Simulation summary

We ran transition-state theory on HSE06-D3(BJ)//r²SCAN+rVV10 on the reaction GeH3CH3(g) → GeH2CH3* + H* (dissociative adsorption) at the two atoms of one dimer (bare Si and bare Si) on 2×1 reconstruction of the clean Si(001) surface (2.36 nm² cell) (remark: r2SCAN+rVV10 missed its lab check on barriers) and found that its log10 k (s⁻¹) for barrier crossing from the adsorbed state, 800 °C is 10.8 and its log10 k (s⁻¹) for barrier crossing from the adsorbed state, 1000 °C is 11.0.